First-principles data

a (010)-oriented HfSnO4 surface [Pmc21] was studied in r2SCAN, where its γ_surf equals 0.89 J m⁻².
a (01-1)-oriented MoReS3Cl surface [P-1] was studied in r²SCAN+rVV10, where its γ_surf equals 0.57 J m⁻².
a (110)-oriented tetragonal Ruddlesden–Popper La4Ni3O10 surface was studied in r2SCAN, where its γ_surf equals 1.22 J m⁻².
Within r2SCAN, the (101) surface of ZnGa2SnN4 [P-42m] (remark: may be polar) is found to have a γ_surf of 1.95 J m⁻².
a (10-13)-oriented NaBaCu2Sb2 surface [P-3m1] was studied in r²SCAN+rVV10 (remark: perhaps lowered by a distortion), where its γ_surf equals 0.68 J m⁻².
a (11-28)-oriented ordered W0.5Mo0.5TeSe surface [P-6m2] was studied in r²SCAN+rVV10 (remark: perhaps lowered by a distortion), where its γ_surf equals 0.91 J m⁻².
Within r2SCAN, the (10-12) surface of TiMo2C2 [P-3m1] is found to have a γ_surf of 2.36 J m⁻².
The (401) surface of Sc4SbI5 [C2/m] was studied in PBEsol, where its γ_surf equals 0.22 J m⁻².
The (001) surface of Rb2SnTe4 [Pnma] was studied in r²SCAN+rVV10, where its γ_surf equals 0.30 J m⁻².
a (321)-oriented NF3 surface [I-43m] was studied in r²SCAN+rVV10, where its γ_surf equals 0.07 J m⁻².
The (01-15) surface of Rb10Pt9S14 [R3m] was studied in r2SCAN (remark: perhaps lowered by a distortion), where its γ_surf equals 0.29 J m⁻².
Within r2SCAN, a (010)-oriented Ca3Hf2Ge2Mo3O20 surface [C2/c] is found to have a γ_surf of 0.47 J m⁻².
Within r2SCAN, a (111)-oriented Ca2NbO4 surface [Pbam] is found to have a γ_surf of 0.97 J m⁻².
Within r2SCAN, the (100) surface of Sr3In4Ga2As6 [C2/c] is found to have a γ_surf of 0.74 J m⁻².
a (021)-oriented Y4BS3 surface [Cmmm] was studied in PBEsol, where its γ_surf equals 0.84 J m⁻².
a (112)-oriented ordered MgHg0.5Cd0.5ZnAs2 surface [I41cd] was studied in r2SCAN, where its γ_surf equals 0.42 J m⁻².